compound, space group, case, functional, remark, result
β-Ga2O3, C2/m, "Li on Ga's site next to Zr on Ga's site, charge -1, on the Ga site with 6 O at 1.94 to 2.07 Å, atom: Li with 6 O at 1.95 to 2.36 Å, part of the defect", PBEsol ΔSCF on r2SCAN geometries, "such values missed their lab check, which had only other elements", Li 1s core-level shift with respect to Li_Ga in the -2 charge state 0.56 eV
SeZn, -, "Li–vacancy complex (LiZn–VSe), charge -1, atom: Li with 3 Se at 2.47 Å, part of the defect", PBEsol ΔSCF on r2SCAN geometries, "such values missed their lab check, which had only other elements", Li 1s core-level shift with respect to Li_Zn in the -1 charge state 0.86 eV